First-principles data

Formula, Space group, Theory, Remark, Energy of mixing from In4GaN5 and In4GaAs5 in the I4/m structure [meV/atom]
In4GaAs2N3, "C2/m, monoclinic", PET-MAD-S 1.6 (machine-learned potential), doubtful: the cell and its end members may not have kept one structure, 209.6
In4GaAs3N2, "C2/m, monoclinic", PBEsol, doubtful: the cell and its end members may not have kept one structure, 185.5